Computed values

clean Si(001)-(2×1), reaction GeH3Cl(g) → GeH3* + Cl* (dissociative adsorption; the two halves go to facing atoms of two dimer rows) at whichever two nearby dimer atoms give the lowest path (bare Si and bare Si), 2.36 nm² supercell
functional: transition-state theory on RPBE//r²SCAN+rVV10
remark: r2SCAN+rVV10 missed its lab check on barriers; a state with two lone dangling bonds may have a lower, spin-polarized form; the saddle may be that of another motion
log10 r (r in s⁻¹ per free site), from the gas phase at 1 Torr and 600 °C: 0.8
log10 r (r in s⁻¹ per free site), from the gas phase at 1 Torr and 800 °C: 1.0
log10 r (r in s⁻¹ per free site), from the gas phase at 1 Torr and 1000 °C: 1.3

amorphous SiO2 surface with a coverage of 4.1 OH/nm², etch step (*O)2SiF2 + MeOH(g) → (*O)SiF2(OCH3) + *OH (MeOH breaking the Si-O back bond; once the site has reacted with 1 HF), reacting Si: initial d(Si-F) = 1.57, 1.58 Å, d(Si-O) = 1.59, 1.61 Å, 1.61 Å bond broken, 1.45 nm² supercell
functional: transition-state theory on r²SCAN+rVV10
remark: this method missed its lab check on barriers; a higher saddle may lie on the way; one patch of a glass that a learned potential made; one site of one small amorphous model; the surface is metastable, as it has a lower form
log₁₀ of the barrier-crossing rate (s⁻¹ per free site) from the gas phase at 250 °C and 1 Torr: -4.4
log₁₀ of the barrier-crossing rate (s⁻¹ per free site) from the gas phase at 600 °C and 1 Torr: -1.9
log10 k (k in s⁻¹, reaction from the adsorbed state, 25 °C): -11.3
log10 k (k in s⁻¹, reaction from the adsorbed state, 250 °C): -1.4
log10 k (k in s⁻¹, reaction from the adsorbed state, 600 °C): 3.9

hydrogen-covered germanium (110) surface, reaction AsH3(g) + H* → AsH2* + H2(g) (exchange with a surface group; the two bonds swap partners) at a surface Ge atom, 1.36 nm² supercell
functional: transition-state theory on ωB97M-V//r²SCAN+rVV10 with a CCSD(T) cluster correction
remark: not checked against measurements
log10 r (r in s⁻¹ per free site), from the gas phase at 1 Torr and 300 °C: -15.4
log10 r (r in s⁻¹ per free site), from the gas phase at 1 Torr and 400 °C: -12.6
log10 r (r in s⁻¹ per free site), from the gas phase at 1 Torr and 500 °C: -10.6
log10 of the surface reaction rate constant in s⁻¹, starting from the adsorbed state, at 300 °C: -7.4

amorphous Al2O3 with 7.2 F/nm², ligand transfer F* + SiCl4 → Cl* + SiFCl3, which hands Cl to a top Al atom (originally bonded to 2 O and 2 F), 1.11 nm² supercell
functional: transition-state theory on HSE06-D3(BJ)//r²SCAN+rVV10
remark: r2SCAN+rVV10 missed its lab check on barriers; one patch of a glass that a learned potential made; the surface is metastable, as it has a lower form
log10 r (r in s⁻¹ per free site) from the gas phase at 1 Torr, 150 °C: -0.7
log10 r (r in s⁻¹ per free site) from the gas phase at 1 Torr, 250 °C: -0.4
log10 r (r in s⁻¹ per free site) from the gas phase at 1 Torr, 350 °C: -0.1
log10 of the surface reaction rate constant in s⁻¹ at 150 °C, from the adsorbed state: 3.0
log10 of the surface reaction rate constant in s⁻¹ at 250 °C, from the adsorbed state: 4.7
log10 of the surface reaction rate constant in s⁻¹ at 350 °C, from the adsorbed state: 5.8

otherwise H-terminated 4H-SiC(000-1), reaction H(g) + CH3* → CH4(g) (abstraction by a radical) at a surface C atom, H on an adjacent C atom, 0.98 nm² surface cell
functional: transition-state theory on HSE06-D3(BJ)//r²SCAN+rVV10
remark: r2SCAN+rVV10 missed its lab check on barriers
log10 of the barrier-crossing rate in s⁻¹ per vacant site from the gas phase at 1100 °C and 1 Torr: 1.2
log10 of the barrier-crossing rate in s⁻¹ per vacant site from the gas phase at 1350 °C and 1 Torr: 1.9
log10 of the barrier-crossing rate in s⁻¹ per vacant site from the gas phase at 1600 °C and 1 Torr: 2.4

β-Si3N4(0001), surface coverage 6.0 NH2 nm⁻² and 6.0 NH nm⁻², reaction N-H* + AlMe2Cl → N-AlMeCl* + CH4 (first ligand exchange), 1.50 nm² supercell
functional: transition-state theory on RPBE//r²SCAN+rVV10
remark: r2SCAN+rVV10 missed its lab check on barriers
log10 r (r in s⁻¹ per free site), from the gas phase at 1 Torr and 300 °C: -5.5
log10 r (r in s⁻¹ per free site), from the gas phase at 1 Torr and 400 °C: -4.7
log10 of the surface reaction rate constant in s⁻¹, starting from the adsorbed state, at 100 °C: -4.1
log10 of the surface reaction rate constant in s⁻¹, starting from the adsorbed state, at 200 °C: -0.5
log10 of the surface reaction rate constant in s⁻¹, starting from the adsorbed state, at 300 °C: 1.9
log10 of the surface reaction rate constant in s⁻¹, starting from the adsorbed state, at 400 °C: 3.5

Si0.5Ge0.5(100)-(2×1), with one Cl on each dimer atom, etch step (*Si)2(*SiCl)GeCl + Cl2(g) → (*Si)2GeCl2 + *SiCl2 (Cl2 breaking the Ge-Si dimer bond), initial first coordination shell of one Ge: Cl at 2.16 Å and Si at 2.40, 2.41, 2.46 Å, in-plane cell area 1.22 nm²
functional: transition-state theory on RPBE//r²SCAN+rVV10
remark: r2SCAN+rVV10 missed its lab check on barriers; a lower path may exist; one random arrangement of the alloy
log10 r (r in s⁻¹ per free site) from the gas phase at 1 Torr, 25 °C: -31.2
log10 r (r in s⁻¹ per free site) from the gas phase at 1 Torr, 250 °C: -16.9
log10 r (r in s⁻¹ per free site) from the gas phase at 1 Torr, 600 °C: -9.2